Calculated properties

- Cd2Cs2O3 (C2/m, #12): r2SCAN+rVV10 density ρ 6.06 g/cm³, decomposition energy ΔEd (compound minus competing phases) 3 meV atom⁻¹, cohesive energy of the solid 3.13 eV atom⁻¹
- Au9Mg (P2/m, #10): r²SCAN density ρ 17.02 g/cm³, decomposition energy ΔEd (compound minus competing phases) 43 meV atom⁻¹
- BaN2Pu (R-3m, #166): r²SCAN (remark: the magnetic order is undecided) magnetic moment 1.00 μ_B/atom
- CsNaP4Pd4 (Amm2, #38): r²SCAN cell volume per atom 22.4 Å³ per atom